- Li2BaGeO4 (I-42m): rigid-ion Morse (force field) lowest ω_opt(Γ) (< 0 if imaginary) 130.4 1/cm
- Hg₃ZnSe₂Te₂ (R3m): MACE-MPA-0 (machine-learned potential) lowest ω_opt(Γ) (< 0 if imaginary) 21.47 1/cm
- TiHf2NbC4 (R3m): DFT-PBEsol lowest ω_opt(Γ) (< 0 if imaginary) 110.5 1/cm
- CoNiZn₂ (Fm3̄m): PET-OMat-S (machine-learned potential) lowest ω_opt(Γ) (< 0 if imaginary) 191.3 1/cm